Sc4FeCo3Rh4 (space group P2/m, No. 10) was studied in PBE, where its total magnetic moment per atom equals 0.4 Bohr magnetons per atom.

Within PBE, the (110) face of B2 CoFe (space group Pm-3m, No. 221) (11.9 Å film) is found to have a total magnetic moment per atom of 2.3 Bohr magnetons per atom.

Within HSE06, the (11-20) face of CsCrS2 (space group R-3m, No. 166) (7.3 Å film) is found to have a total magnetic moment per atom of 0.8 Bohr magnetons per atom.

Fe2CoNi (space group Pmmm, No. 47) was studied in RPBE, where its total magnetic moment per atom equals 1.9 Bohr magnetons per atom.